CoFe in Pm-3m, (110) surface, 5.9 Å film by PBEsol => average nearest-neighbor distance 2.387 Å, geometric slab thickness excluding atomic radii 3.990 Å, closest atom–atom distance 2.351 Å